Calculated properties

According to r2SCAN, Co3Ni8 in C2/m has an energy of formation of 0.0 eV per atom.

At the HSE06 level, MnIr2Al4 intermetallic in R-3m, rhombohedral (remark: doubtful: it includes the strain energy of another functional's geometry) shows an energy of formation of -0.9 eV per atom.

At the PET-MAD-S 1.6 (machine-learned potential) level, TaW6 intermetallic in R-3, rhombohedral shows an energy of formation of 0.0 eV per atom.

At the LDA level, Sc3RuGa2Al3 intermetallic in P-62m, hexagonal (remark: doubtful: it includes the strain energy of another functional's geometry) shows an energy of formation of -0.7 eV per atom.